Computed values

Calculations on SnSi5Ge6 in Cm with SevenNet-l3i5 (machine-learned potential) yield a cell volume per atom of 23.0 Å^3/atom.

With PET-OMat-S (machine-learned potential), we obtain for strontium thiogallate in Cccm a cell volume per atom of 24.4 Å^3/atom.

With rev-vdW-DF2, we obtain for WMoSe2Te2 in P3m1 a cell volume per atom of 22.9 Å^3/atom.

Calculations on ZnAl2SnO6 in P-3m1 (under biaxial strain of -1% in the (0001) plane) with SevenNet-l3i5+D3(BJ) (machine-learned potential) yield a cell volume per atom of 11.1 Å^3/atom.